Computed values

film of cubic V (100) on orthorhombic LaAsTe (101) by r2SCAN+rVV10 (remark: this method failed a lab check: work of separation) -> work of separation (WoS) 2.17 J/m2
film of tetragonal BaTe2 (101) on tetragonal BaSe3 (001) by r2SCAN+rVV10 -> work of separation (WoS) 0.583 J/m2, closest atomic contact across the interface 2.57 Å, interface dipole potential step ΔV -1.00 eV
Fm-3m Al(111) on P63mc ZnS(0001)A [4H polytype] by r2SCAN+rVV10 (remark: this method failed a lab check: work of separation) -> work of separation (WoS) 1.04 J/m2
P63/mmc Sr(0001) on P42/mnm IrO2(110) by r2SCAN+rVV10 -> work of separation (WoS) 3.62 J/m2, closest atomic contact across the interface 2.32 Å, work function of the film minus that of the substrate -3.34 eV